First-principles data

When Bi2CaSrLi2 in P-3m1 is calculated with HSE06, the V/N is 28 A^3/atom.
When MgGeN2 in I-42d is calculated with LDA, the m_h* (harmonic average over directions) is 0.565 m_e.